Relaxed structures from a DFT study of Hf on Si's site near the interface of Hf0.5Zr0.5O2/SiO2 on Si(001)

They can include metastable forms and reference structures, such as a clean host or a free molecule. Learned potentials proposed many of the starting structures, and made any amorphous part.

A periodic cell (H4Hf18O130Si121Zr16, charge -1, net moment 1 μB), relaxed in r2SCAN:
289
Lattice="10.8885 0 0 0 10.8885 0 1.0861 -0.355 38.0228" pbc="T T T"
O 2.881 2.731 0.132
O 8.356 8.107 0.182
Si 4.055 3.863 0.288
Si 9.487 9.277 0.255
Si 1.621 1.734 0.431
Si 2.043 7.07 0.384
Si 4.152 9.396 0.43
Si 7.234 6.976 0.508
Si 7.539 1.807 0.585
Si 9.22 3.584 0.615
Si 0.283 8.172 1.543
Si 2.873 0.063 1.622
Si 8.528 0.03 1.72
Si 5.71 2.804 1.661
Si 3.068 5.478 1.724
Si 8.354 5.396 1.804
Si 5.682 8.209 1.76
Si 0.145 2.778 1.867
Si 4.32 1.392 2.987
Si 9.836 6.809 3.004
Si 1.579 9.544 3.008
Si 1.611 4.17 3.085
Si 4.392 6.812 3.139
Si 7.089 9.584 3.064
Si 9.833 1.301 3.205
Si 6.974 4.118 3.171
Si 5.688 0.046 4.394
Si 8.402 2.72 4.444
Si 2.986 2.756 4.389
Si 0.271 5.51 4.45
Si 2.968 8.205 4.39
Si 8.466 8.182 4.382
Si 0.318 -0.035 4.502
Si 5.702 5.486 4.546
Si 1.67 1.386 5.803
Si 7.045 1.379 5.796
Si 4.316 4.096 5.817
Si 9.793 4.104 5.782
Si 1.634 6.862 5.793
Si 7.123 6.851 5.819
Si 9.805 9.512 5.81
Si 4.347 9.556 5.771
Si 8.436 0.018 7.118
Si 0.281 2.748 7.138
Si 5.708 2.748 7.149
Si 2.982 5.494 7.141
Si 5.731 8.212 7.144
Si 3.022 0.034 7.168
Si 8.463 5.466 7.171
Si 0.282 8.178 7.174
Si 4.389 1.396 8.534
Si 9.79 1.381 8.49
Si 1.636 4.135 8.495
Si 7.076 4.098 8.513
Si 4.371 6.829 8.505
Si 9.823 6.823 8.545
Si 1.651 9.543 8.517
Si 7.109 9.564 8.508
Si 11.139 0.001 9.835
Si 3.033 2.81 9.834
Si 5.784 0.047 9.867
Si 8.431 2.731 9.869
Si 0.292 5.461 9.889
Si 5.733 5.469 9.871
Si 3.039 8.199 9.874
Si 8.454 8.198 9.877
Si 1.642 1.41 11.077
Si 9.774 4.111 11.216
Si 1.672 6.829 11.232
Si 7.092 6.833 11.23
Si 4.462 9.556 11.205
Si 7.111 1.376 11.302
Si 4.402 4.122 11.277
Si 9.794 9.554 11.274
Si 3.078 0.128 12.376
Si 11.148 2.68 12.449
Si 3.056 5.522 12.617
Si 8.444 5.493 12.6
Si 5.802 8.204 12.634
Si 11.199 8.189 12.584
Si 8.426 -0.021 12.705
Si 5.768 2.76 12.667
Si 1.626 4.045 13.743
Si 1.785 9.636 13.697
Si 4.368 1.345 13.938
Si 9.865 1.353 13.947
Si 7.117 4.144 14.046
Si 9.841 6.839 13.98
Si 4.377 6.929 14.03
Si 7.132 9.491 14.183
Si 0.656 0.186 15.116
Si 2.707 2.516 15.111
Si 11.034 5.184 15.104
Si 3.419 8.802 15.144
Si 8.807 2.985 15.241
Si 5.21 10.426 15.211
Si 5.965 5.794 15.325
Si 8.368 7.862 15.545
O 1.659 1.372 15.652
O 9.938 4.091 15.725
O 7.17 6.788 15.814
H 0.942 5.798 16.191
O 3.135 3.323 16.462
O 11.261 10.162 16.459
H 5.439 -0.051 16.629
O 8.229 2.248 16.588
O 2.659 8.686 16.622
O 5.212 5.42 16.722
O 9.018 8.081 17.065
Si 1.413 9.349 17.421
Si 2.719 3.437 18.017
O 6.621 3.682 18.031
O 10.139 5.888 18.028
Si 7.946 2.761 18.1
O 0.563 8.18 18.13
O 1.189 4 18.178
Si 5.432 4.772 18.176
Si 9.995 7.489 18.234
O 2.006 10.375 18.52
O 9.366 3.43 18.587
O 2.814 1.969 18.681
O 3.95 4.282 18.668
Si 10.61 4.493 18.72
O 7.487 1.549 19.049
O 6.008 5.787 19.299
Si 2.142 0.763 19.475
O 9.501 7.765 19.781
O 0.681 1.25 19.976
O 6.472 10.184 20.01
O 3.287 8.464 20.126
Si 7.54 0.5 20.278
O 10.787 4.784 20.299
O 9.165 0.19 20.359
O 3.128 0.35 20.743
Si 6.474 5.407 20.812
Hf 4.665 9.721 20.77
Si 10.384 0.997 21.029
O 7.834 4.526 20.979
Si 9.929 7.785 21.343
O 5.287 4.494 21.454
O 2.934 5.657 21.461
O 6.727 6.799 21.586
O 0.671 7.9 21.612
O 7.166 1.114 21.721
O 3.196 2.919 21.744
Zr 9.648 4.434 21.828
Hf 2.721 7.583 21.776
O 9.982 2.363 21.859
Si 3.785 4.397 22.004
O 9.396 6.5 22.206
O 4.607 8.324 22.196
O 11.023 0.249 22.316
O 9.445 8.982 22.317
O 4.867 -0.149 22.59
Hf 3.227 1.195 22.774
O 2.362 9.478 23.068
O 11.209 4.719 23.255
Zr 11.206 9.338 23.34
Zr 7.47 6.643 23.419
Hf 6.494 0.914 23.568
O 1.563 2.01 23.605
O 4.881 2.131 23.709
O 3.633 4.562 23.691
O 6.357 5.011 23.837
Hf 10.398 1.663 23.931
O 8.365 2.032 24.035
O 8.746 4.849 24.01
Zr 4.407 9.123 24.096
O 3.283 7.176 24.156
O 5.863 7.571 24.325
Hf 1.77 3.929 24.392
O 11.436 7.754 24.625
O 10.557 -0.15 24.795
Zr 10.29 6.001 24.818
O 6.208 10.158 24.754
O 3.478 0.349 24.942
Hf 4.864 5.89 24.939
O 8.71 7.478 24.88
Zr 7.39 3.629 25.081
O 10.906 3.027 25.367
O 6.522 1.638 25.601
O 1.255 5.478 25.628
Zr 4.44 2.194 25.8
O 5.439 3.996 25.93
O 2.598 3.003 26.042
Hf 2.139 7.337 25.981
O 3.666 8.798 26.071
O 6.668 6.167 26.364
O 3.695 5.985 26.558
O 8.53 9.749 26.552
O 9.652 5.94 26.7
Zr 6.716 10.633 26.745
Hf 8.188 7.553 26.846
O 1.143 9.102 26.844
O 1.328 0.772 26.939
Hf 10.414 10.441 26.89
Zr 2.916 10.473 26.894
O 7.856 3.692 27.002
O 9.824 1.451 27.167
O 4.647 0.757 27.341
Hf 0.811 2.693 27.291
O 6.424 8.77 27.588
Zr 6.382 4.903 27.952
O 1.884 6.932 28.1
O 9.857 7.896 28.107
O 7.189 1.059 28.244
O 10.259 3.892 28.305
O 2.106 3.796 28.438
Hf 8.746 2.477 28.477
O 4.802 3.571 28.469
Zr 3.248 5.493 28.562
O 7.901 6.147 28.66
Hf 9.827 5.833 28.851
O 5.114 6.389 28.919
O 2.653 9.704 28.892
O 10.516 10.311 28.944
Zr 11.635 8.477 29.022
Zr 5.521 1.821 29.276
O 0.844 1.849 29.445
Hf 5.686 8.328 29.439
O 7.18 3.42 29.507
O 5.294 10.434 29.721
O 3.631 1.458 29.947
O 11.008 6.896 30.185
Hf 2.296 2.95 30.297
O 9.173 1.846 30.368
O 7.293 8.227 30.444
O 2.883 5.065 30.48
Hf 3.466 10.312 30.562
Zr 10.811 0.472 30.677
O 9.459 4.654 30.835
O 4.302 8.432 30.938
O 11.765 9.336 30.953
O 5.758 2.46 31.341
Zr 7.833 3.219 31.506
O 1.899 0.84 31.702
O 0.976 3.67 31.724
Si 10.503 4.487 32.046
Si 7.647 8.407 32.007
O 3.422 3.323 32.185
O 7.012 4.933 32.176
O 9.115 7.85 32.249
Hf 11.111 7.842 32.212
O 2.331 7.186 32.343
O 9.823 0.091 32.401
O 7.406 9.948 32.411
Si 4.764 2.56 32.628
Zr 2.451 5.152 32.572
O 11.154 5.798 32.717
O 7.735 1.689 32.755
O 6.448 7.591 32.838
O 3.144 9.812 32.766
Si 8.347 0.231 33.044
O 4.215 1.081 33.026
Hf 4.003 7.937 33.016
Si 2.7 0.449 33.088
O 4.684 5.938 33.063
O 9.716 3.571 33.167
Si 6.33 5.944 33.202
O 5.399 3.297 33.938
O 11.155 8.701 33.997
O 1.89 0.758 34.419
O 2.393 5.212 34.534
O 7.158 5.849 34.606
O 8.207 0.048 34.666
Si 9.953 3.428 34.826
O 3.37 7.639 34.885
O 11.481 2.869 35.161
O 9.233 7.467 35.324
O 3.455 2.543 35.422
O 8.761 2.496 35.356
O 9.606 4.905 35.373
Si 10.727 8.145 35.445
Si 1.931 1.941 35.542
Si 5.084 2.797 35.476
Si 2.417 6.48 35.543
O 6.169 1.57 35.637
Si 8.462 6.062 35.571
Si 7.78 1.236 35.679
O 11.794 6.991 35.83
O 5.431 3.825 36.694
O 10.798 9.245 36.669
O 1.867 1.264 37.013
O 2.877 5.931 36.999
O 7.863 6.007 37.078
O 8.149 0.788 37.175
H 5.89 9.611 37.242
H 10.789 3.652 37.306
O 4.162 7.903 37.961

A periodic cell (H4Hf18O130Si121Zr16), relaxed in r2SCAN:
289
Lattice="10.8885 0 0 0 10.8885 0 1.0861 -0.355 38.0228" pbc="T T T"
O 2.881 2.729 0.139
O 8.356 8.109 0.188
Si 9.487 9.277 0.244
Si 4.055 3.862 0.278
Si 1.618 1.733 0.42
Si 2.042 7.067 0.37
Si 4.151 9.396 0.414
Si 7.233 6.974 0.498
Si 7.54 1.807 0.569
Si 9.222 3.586 0.599
Si 0.284 8.171 1.532
Si 2.873 0.061 1.611
Si 8.528 0.031 1.709
Si 5.712 2.802 1.65
Si 3.068 5.478 1.714
Si 5.68 8.21 1.748
Si 8.356 5.395 1.794
Si 0.143 2.78 1.857
Si 4.321 1.39 2.975
Si 9.837 6.809 2.993
Si 1.581 9.542 2.997
Si 1.611 4.17 3.073
Si 4.392 6.812 3.127
Si 7.088 9.585 3.05
Si 9.833 1.303 3.194
Si 6.978 4.115 3.159
Si 5.688 0.045 4.386
Si 8.405 2.72 4.442
Si 2.987 2.755 4.38
Si 0.273 5.509 4.442
Si 2.97 8.203 4.386
Si 8.465 8.182 4.373
Si 0.318 -0.035 4.494
Si 5.705 5.484 4.536
Si 1.67 1.386 5.795
Si 7.044 1.377 5.79
Si 4.317 4.096 5.808
Si 9.796 4.105 5.778
Si 1.634 6.861 5.788
Si 7.122 6.851 5.81
Si 9.804 9.514 5.801
Si 4.349 9.556 5.766
Si 8.437 0.018 7.121
Si 0.283 2.747 7.139
Si 5.708 2.75 7.149
Si 2.984 5.494 7.143
Si 5.733 8.211 7.145
Si 3.023 0.034 7.167
Si 8.464 5.467 7.172
Si 0.281 8.179 7.173
Si 4.389 1.396 8.533
Si 9.792 1.38 8.492
Si 1.639 4.134 8.498
Si 7.077 4.098 8.514
Si 4.374 6.828 8.507
Si 9.825 6.824 8.545
Si 1.651 9.544 8.516
Si 7.109 9.564 8.511
Si 11.141 0 9.845
Si 3.035 2.809 9.846
Si 5.785 0.049 9.874
Si 8.432 2.731 9.878
Si 0.294 5.462 9.897
Si 5.736 5.469 9.881
Si 3.038 8.199 9.881
Si 8.456 8.198 9.888
Si 1.643 1.41 11.088
Si 9.776 4.112 11.224
Si 1.672 6.829 11.24
Si 7.093 6.833 11.242
Si 4.461 9.56 11.21
Si 7.112 1.377 11.312
Si 4.404 4.122 11.288
Si 9.796 9.553 11.285
Si 3.079 0.129 12.395
Si 11.149 2.682 12.467
Si 3.056 5.523 12.631
Si 8.445 5.493 12.618
Si 5.802 8.209 12.647
Si 11.201 8.187 12.6
Si 8.426 -0.019 12.719
Si 5.771 2.76 12.684
Si 1.786 9.635 13.712
Si 1.628 4.047 13.759
Si 4.372 1.344 13.956
Si 9.865 1.352 13.962
Si 9.845 6.839 13.997
Si 4.379 6.93 14.041
Si 7.118 4.143 14.065
Si 7.132 9.494 14.198
Si 0.656 0.185 15.132
Si 2.71 2.517 15.129
Si 11.039 5.185 15.125
Si 3.42 8.799 15.163
Si 5.213 10.426 15.233
Si 8.809 2.982 15.263
Si 5.965 5.796 15.34
Si 8.37 7.865 15.561
O 1.659 1.372 15.661
O 9.942 4.089 15.734
O 7.172 6.79 15.82
H 0.95 5.8 16.208
O 3.135 3.328 16.473
O 11.261 10.157 16.468
O 8.233 2.244 16.605
O 2.658 8.681 16.634
H 5.442 -0.05 16.651
O 5.201 5.432 16.73
O 9.02 8.087 17.075
Si 1.414 9.348 17.437
Si 2.718 3.443 18.031
O 6.623 3.698 18.019
O 10.138 5.891 18.027
Si 7.943 2.77 18.116
O 0.563 8.181 18.144
O 1.188 4.006 18.183
Si 5.43 4.781 18.184
Si 9.995 7.491 18.246
O 2.012 10.383 18.521
O 9.365 3.437 18.595
O 2.813 1.975 18.69
O 3.951 4.288 18.677
Si 10.609 4.5 18.729
O 7.471 1.571 19.071
O 6.009 5.797 19.302
Si 2.138 0.768 19.481
O 9.498 7.765 19.788
O 0.673 1.252 19.972
O 6.465 10.194 20.011
O 3.285 8.466 20.127
Si 7.533 0.507 20.288
O 10.789 4.797 20.304
O 9.157 0.198 20.358
O 3.12 0.351 20.749
Si 6.472 5.415 20.815
Hf 4.661 9.725 20.773
Si 10.377 1.002 21.029
O 7.833 4.534 20.978
Si 9.931 7.791 21.35
O 5.285 4.498 21.45
O 2.931 5.658 21.452
O 6.727 6.808 21.587
O 0.673 7.907 21.615
O 7.163 1.11 21.736
O 3.198 2.916 21.741
Zr 9.644 4.44 21.829
Hf 2.721 7.581 21.777
O 9.977 2.37 21.858
Si 3.782 4.398 21.997
O 9.398 6.506 22.213
O 4.605 8.329 22.197
O 11.019 0.257 22.314
O 9.446 8.989 22.32
O 4.863 -0.143 22.596
Hf 3.214 1.193 22.775
O 2.364 9.498 23.073
O 11.209 4.722 23.253
Zr 11.207 9.348 23.34
Zr 7.47 6.653 23.42
Hf 6.477 0.921 23.578
O 1.56 2.014 23.606
O 4.857 2.13 23.729
O 3.628 4.568 23.682
O 6.359 5.018 23.826
Hf 10.39 1.67 23.93
O 8.355 2.046 24.038
O 8.748 4.855 24.009
O 3.279 7.18 24.146
Zr 4.406 9.128 24.095
O 5.861 7.576 24.327
Hf 1.767 3.934 24.389
O 11.438 7.758 24.621
O 10.551 -0.142 24.793
Zr 10.29 6.008 24.815
O 6.214 10.159 24.752
Hf 4.862 5.892 24.925
O 8.713 7.484 24.88
O 3.482 0.351 24.966
Zr 7.397 3.643 25.081
O 10.907 3.028 25.367
O 6.521 1.638 25.611
O 1.254 5.478 25.627
Zr 4.454 2.21 25.83
O 5.445 4.002 25.91
O 2.609 2.997 26.03
Hf 2.138 7.336 25.973
O 3.666 8.794 26.071
O 6.677 6.157 26.355
O 3.695 5.98 26.547
O 8.531 9.749 26.551
O 9.653 5.937 26.696
Zr 6.724 10.625 26.743
Hf 8.189 7.548 26.846
O 1.146 9.102 26.839
O 1.333 0.77 26.932
Hf 10.416 10.442 26.886
Zr 2.913 10.462 26.893
O 7.86 3.69 27.002
O 9.826 1.45 27.166
O 4.636 0.759 27.342
Hf 0.811 2.69 27.29
O 6.423 8.764 27.581
Zr 6.383 4.899 27.946
O 1.885 6.932 28.095
O 9.857 7.893 28.105
O 7.192 1.05 28.242
O 10.262 3.889 28.303
O 4.821 3.522 28.411
O 2.117 3.786 28.429
Hf 8.748 2.474 28.478
Zr 3.239 5.494 28.55
O 7.9 6.143 28.656
Hf 9.827 5.829 28.849
O 5.111 6.374 28.911
O 2.654 9.704 28.889
O 10.517 10.309 28.939
Zr 11.633 8.475 29.02
Zr 5.528 1.808 29.283
O 0.845 1.844 29.439
Hf 5.684 8.317 29.433
O 7.179 3.415 29.506
O 5.295 10.426 29.713
O 3.637 1.454 29.953
O 11.012 6.891 30.18
Hf 2.297 2.942 30.295
O 9.175 1.844 30.366
O 7.29 8.217 30.439
O 2.897 5.051 30.47
Hf 3.468 10.307 30.561
Zr 10.811 0.468 30.675
O 9.457 4.654 30.829
O 4.303 8.426 30.932
O 11.763 9.333 30.949
O 5.756 2.46 31.34
Zr 7.833 3.218 31.505
O 1.897 0.838 31.699
O 0.976 3.672 31.713
Si 10.502 4.487 32.039
Si 7.645 8.402 32.002
O 3.416 3.316 32.187
O 7.013 4.931 32.173
O 9.114 7.848 32.245
Hf 11.11 7.839 32.207
O 2.332 7.182 32.335
O 9.822 0.085 32.397
O 7.404 9.945 32.401
Si 4.761 2.557 32.626
Zr 2.451 5.15 32.564
O 11.153 5.797 32.713
O 7.733 1.686 32.752
O 6.445 7.589 32.835
O 3.145 9.808 32.76
Si 8.344 0.226 33.037
O 4.215 1.077 33.026
Hf 4.004 7.934 33.011
Si 2.7 0.445 33.084
O 4.682 5.934 33.06
O 9.716 3.568 33.16
Si 6.328 5.942 33.197
O 5.399 3.295 33.935
O 11.158 8.696 33.994
O 1.89 0.753 34.416
O 2.389 5.207 34.527
O 7.156 5.846 34.602
O 8.204 0.042 34.659
Si 9.951 3.424 34.816
O 3.368 7.635 34.881
O 11.479 2.865 35.157
O 9.233 7.463 35.323
O 3.454 2.539 35.424
O 8.761 2.493 35.351
O 9.605 4.901 35.368
Si 10.728 8.14 35.439
Si 1.93 1.939 35.534
Si 5.083 2.793 35.47
Si 2.414 6.476 35.533
O 6.168 1.568 35.637
Si 8.463 6.057 35.561
Si 7.779 1.232 35.667
O 11.794 6.989 35.833
O 5.43 3.823 36.69
O 10.796 9.244 36.663
O 1.863 1.264 37.009
O 2.878 5.923 36.991
O 7.865 6.002 37.072
O 8.149 0.783 37.165
H 5.89 9.611 37.228
H 10.798 3.659 37.295
O 4.161 7.902 37.955

A periodic cell (H4Hf18O130Si121Zr16), relaxed in r2SCAN:
289
Lattice="10.8885 0 0 0 10.8885 0 1.0861 -0.355 38.0228" pbc="T T T"
O 2.861 2.717 0.145
O 8.327 8.099 0.222
Si 4.033 3.851 0.288
Si 9.463 9.262 0.282
Si 1.593 1.725 0.407
Si 2.008 7.037 0.38
Si 4.115 9.373 0.422
Si 7.209 6.956 0.51
Si 7.515 1.789 0.565
Si 9.189 3.566 0.605
Si 0.248 8.134 1.549
Si 2.831 0.039 1.606
Si 8.482 0.01 1.721
Si 5.678 2.769 1.65
Si 3.028 5.448 1.727
Si 8.317 5.366 1.805
Si 5.639 8.179 1.752
Si 0.107 2.747 1.855
Si 4.278 1.359 2.972
Si 9.795 6.774 3.003
Si 1.542 9.514 2.998
Si 1.567 4.136 3.076
Si 4.349 6.783 3.132
Si 7.041 9.554 3.055
Si 9.791 1.276 3.196
Si 6.935 4.081 3.162
Si 5.632 0.005 4.386
Si 2.937 2.714 4.379
Si 8.356 2.682 4.444
Si 0.221 5.466 4.446
Si 8.412 8.143 4.374
Si 2.919 8.168 4.387
Si 5.652 5.442 4.536
Si 0.265 10.814 4.492
Si 1.615 1.344 5.791
Si 6.991 1.335 5.785
Si 4.263 4.053 5.805
Si 9.741 4.063 5.78
Si 1.579 6.821 5.785
Si 7.065 6.807 5.808
Si 4.292 9.515 5.767
Si 9.748 9.472 5.797
Si 8.373 -0.034 7.115
Si 0.221 2.697 7.136
Si 5.649 2.699 7.143
Si 2.92 5.443 7.135
Si 5.667 8.159 7.141
Si 2.957 -0.015 7.164
Si 8.399 5.417 7.168
Si 0.215 8.131 7.167
Si 4.327 1.342 8.523
Si 9.726 1.326 8.483
Si 7.013 4.045 8.509
Si 1.572 4.084 8.49
Si 4.303 6.773 8.5
Si 9.754 6.774 8.536
Si 1.579 9.494 8.51
Si 7.041 9.509 8.501
Si 11.063 -0.057 9.841
Si 2.966 2.749 9.83
Si 5.709 -0.016 9.864
Si 8.361 2.666 9.868
Si 5.658 5.406 9.87
Si 11.104 5.406 9.883
Si 2.955 8.138 9.869
Si 8.377 8.137 9.879
Si 1.577 1.351 11.073
Si 9.706 4.045 11.208
Si 1.581 6.775 11.23
Si 7.008 6.769 11.229
Si 4.375 9.492 11.194
Si 7.036 1.306 11.297
Si 4.327 4.055 11.276
Si 9.709 9.493 11.274
Si 2.992 0.053 12.383
Si 11.09 2.624 12.45
Si 8.354 5.412 12.59
Si 2.963 5.454 12.604
Si 5.699 8.134 12.631
Si 11.103 8.129 12.594
Si 8.333 -0.094 12.714
Si 5.684 2.673 12.666
Si 1.689 9.577 13.708
Si 1.554 3.993 13.765
Si 4.29 1.252 13.946
Si 9.8 1.285 13.918
Si 7.03 4.052 14.036
Si 9.726 6.77 13.966
Si 4.257 6.859 14.018
Si 7.003 9.419 14.182
Si 0.572 0.14 15.132
Si 2.651 2.45 15.114
Si 10.946 5.145 15.103
Si 8.754 2.909 15.21
Si 3.275 8.7 15.177
Si 5.822 5.677 15.286
Si 5.087 10.331 15.255
Si 8.2 7.759 15.503
O 1.575 1.335 15.662
O 9.861 4.034 15.699
O 7.003 6.681 15.804
H 0.837 5.769 16.195
O 8.245 2.12 16.549
O 3.146 3.233 16.479
O 11.141 10.112 16.456
O 2.437 8.503 16.599
H 5.345 -0.129 16.66
O 5.036 5.226 16.671
O 8.852 7.999 16.994
Si 1.234 9.235 17.43
O 6.632 3.566 17.914
Si 2.613 3.228 17.989
O 10.008 5.827 18.015
Si 7.973 2.649 18.055
O 1.161 3.937 18.122
Si 5.467 4.638 18.088
Si 9.759 7.426 18.225
O 11.209 8.134 18.166
O 9.361 3.354 18.546
O 1.916 10.184 18.521
O 2.706 1.766 18.599
Si 10.569 4.454 18.689
O 3.983 4 18.812
O 7.464 1.474 19.003
O 6.057 5.732 19.107
Si 2.021 0.581 19.48
O 9.042 7.726 19.664
O 11.436 1.187 19.831
O 6.622 10.088 20.054
O 10.848 4.773 20.233
Si 7.51 0.538 20.318
O 9.106 0.273 20.523
Si 6.557 5.325 20.629
Si 3.895 4.019 20.667
O 2.821 0.177 20.797
O 7.984 4.646 20.893
O 2.973 5.29 20.863
O 5.44 4.222 21.045
Si 10.409 1.042 21.057
O 3.39 2.649 21.234
Si 9.228 8.073 21.257
O 6.491 6.717 21.43
O 4.143 8.052 21.411
Hf 5.927 8.839 21.421
O 10.419 9.048 21.552
O 7.028 1.247 21.679
O 10.081 2.474 21.834
Zr 9.795 4.553 21.84
O 9.388 6.669 22.125
O 7.894 8.642 22.073
O 11.124 0.363 22.349
Hf 3.042 6.709 22.279
O 1.379 7.557 22.333
Hf 3.228 1.074 22.534
O 5.25 10.336 22.653
Zr 0.747 9.274 23.149
O 11.354 4.892 23.196
Zr 7.584 6.725 23.347
O 2.631 10.024 23.31
O 1.791 2.166 23.428
Hf 6.578 0.88 23.575
O 4.872 1.949 23.62
O 3.558 5.043 23.651
O 6.44 5.081 23.765
Hf 10.545 1.695 23.904
O 5.816 7.704 23.884
O 8.489 2.031 24
O 8.876 4.947 23.951
Hf 1.931 4.039 24.319
O 3.369 7.467 24.315
Zr 4.364 9.343 24.361
O 10.762 -0.069 24.786
Zr 10.434 6.178 24.769
O 8.729 7.57 24.807
O 11.471 7.992 24.821
Hf 4.966 5.987 24.921
O 6.286 10.193 24.942
Zr 7.505 3.683 24.991
O 3.699 0.322 25.266
O 11.085 3.09 25.294
O 6.609 1.735 25.54
O 1.353 5.611 25.591
Zr 4.543 2.219 25.75
O 5.539 4.081 25.832
O 2.749 3.113 25.958
Hf 2.195 7.442 26.129
O 6.691 6.372 26.266
O 3.807 8.861 26.357
O 8.691 9.841 26.547
O 3.793 6.056 26.566
O 9.753 6.073 26.632
Zr 6.892 -0.183 26.822
Hf 8.312 7.665 26.813
Hf 10.592 10.554 26.818
O 7.956 3.814 26.917
O 1.51 0.883 26.993
O 1.308 9.223 27.008
O 9.964 1.562 27.148
Hf 0.931 2.798 27.233
Zr 3.072 10.562 27.165
O 4.779 0.991 27.439
O 6.618 8.855 27.642
Zr 6.473 5.032 27.844
O 9.953 7.964 28.119
O 7.315 1.216 28.237
O 1.944 6.971 28.176
O 10.384 4.019 28.251
O 4.915 3.735 28.417
O 2.245 3.821 28.413
Hf 8.873 2.608 28.452
Zr 3.362 5.537 28.568
O 7.985 6.246 28.563
Hf 9.918 5.937 28.83
O 5.213 6.476 28.906
O 10.592 10.407 28.924
Zr 11.675 8.582 29.102
O 2.709 9.796 29.123
Zr 5.623 2.001 29.224
O 0.884 1.944 29.449
O 7.274 3.554 29.455
Hf 5.813 8.371 29.461
O 5.441 10.49 29.668
O 3.754 1.561 29.95
O 11.039 6.963 30.223
O 9.221 1.952 30.343
Hf 2.349 2.992 30.295
O 2.96 5.101 30.478
O 7.393 8.193 30.493
Zr 10.855 0.546 30.667
Hf 3.711 10.435 30.66
O 9.511 4.734 30.813
O 4.482 8.528 31.014
O 11.639 9.408 31.024
O 5.803 2.608 31.311
Zr 7.884 3.31 31.477
O 1.962 0.898 31.675
O 1.019 3.74 31.708
Si 10.545 4.55 32.031
Si 7.686 8.449 32.058
O 3.439 3.369 32.213
O 7.071 5.021 32.175
O 2.378 7.254 32.331
Hf 11.119 7.895 32.259
O 9.849 0.212 32.398
O 9.137 7.887 32.368
O 7.442 10.013 32.366
Si 4.809 2.632 32.602
Zr 2.483 5.214 32.553
O 7.73 1.764 32.719
O 11.194 5.845 32.734
O 3.189 9.865 32.791
O 4.277 1.116 32.931
O 6.48 7.661 32.905
Si 8.361 0.312 33.005
Hf 4.041 7.984 33.046
Si 2.737 0.509 33.068
O 9.744 3.622 33.141
O 4.72 5.987 33.063
Si 6.365 6.002 33.211
O 5.425 3.337 33.939
O 11.191 8.75 34.05
O 1.926 0.815 34.394
O 2.416 5.239 34.521
O 8.206 0.099 34.624
O 7.173 5.871 34.623
Si 9.968 3.464 34.798
O 3.394 7.658 34.916
O 11.493 2.909 35.151
O 8.777 2.533 35.338
O 3.473 2.574 35.422
O 9.63 4.934 35.367
O 9.251 7.49 35.364
Si 1.943 1.987 35.523
Si 5.098 2.832 35.468
Si 2.432 6.492 35.542
Si 10.747 8.164 35.474
Si 7.792 1.273 35.648
O 6.181 1.607 35.636
Si 8.481 6.08 35.573
O 11.814 7.009 35.857
O 5.425 3.84 36.713
O 10.797 9.25 36.715
O 1.857 1.289 36.987
O 2.871 5.899 36.996
O 8.159 0.797 37.14
O 7.87 5.991 37.079
H 5.856 9.583 37.235
H 10.761 3.639 37.301
O 4.119 7.881 37.977
